AlZr₂Y (P4/mmm)
functional: MS2
remark: doubtful: it includes the strain energy of another functional's geometry
ΔEf: -0.17 eV/atom